First-principles data

Formula & Symmetry & System & Functional & Result \\
\hline
Fr$_2$TlTaO$_4$ & Imm2 & - & DFT (PBEsol) & mean electronic dielectric constant ε$_∞$ 3.669; mean long-wavelength refractive index 1.915 \\
LaIrPtGa2 & Cmme & Cu substituting for Pt, 1 in 6 & PET-OMat-S (machine-learned potential) & ΔE$_{sub}$ 1.5 eV \\
Pt2Si & P31m & W substituting for Pt (4-fold site), 1 in 18 & hybrid DFT (HSE06) & average DOS within approximately ±0.4 eV of the Fermi level 0.269 states/eV per atom \\
Sr$_3$Ca$_5$ & R$\bar{3}$m & neutral Sr monovacancy ($\mathrm{V_{Sr}}$) (next to 3 Ca and 9 Sr), 32-atom cell, Ca-rich & SevenNet-0 (machine-learned potential) & E$_f$ 0.5 eV \\
Ti$_2$Se$_3$ & R$\bar{3}$c & - & MACE-MPA-0 (machine-learned potential) & formation enthalpy -1.1 eV atom⁻¹ \\
SrWO$_4$ (strontium tungstate) & I4$_1$/amd & - & hybrid DFT (HSE06) & calculated E$_g$ 6.2 eV \\
LaPdMnGe$_2$ & I$\bar{4}$m2 & neutral native Pd interstitial ($\mathrm{Pd_{i}}$), 25-atom cell, from the pure elements & DFT (PBEsol) & E$_f$ 1.7 eV \\
RbHS (rubidium hydrogen sulfide) & Cmcm & (100) surface, 12.2 Å film & DFT (PBEsol) & CBM depth below vacuum 1.4 eV \\